AlInN2 in P4/mmm; HSE12 (remark: doubtful: it includes the strain energy of another functional's geometry); alloy formation enthalpy from the Fm-3m parent compounds InN and AlN 315.6 meV per atom